Calculations on orthorhombic Ag3CrF8 [C222, No. 21] with r2SCAN+U yield a net spin moment of 0.0 μ_B/atom.
With r2SCAN, we obtain for rhombohedral Na3Rh(NO2)6 [R-3m, No. 166] a total (electronic + ionic) dielectric constant of 5.